RhH(PF3)4/(CH3)2NNH2 thermal ALD process for Rh on Rh(111), doses: 10 Pa for 2 s then 100 Pa for 10 s, with 5 s purges | a mean-field microkinetic model on rev-vdW-DF2 (worse than guessing on published processes) (remark: this model missed its lab check; no growth of Rh, with solid Rh2P favoured; that may be false, as this functional puts deposition too far uphill; the precursor alone deposits more if its residues can form a compound) | net growth per cycle of rhodium at a deposition temperature of 400 °C 0.055 atoms/nm²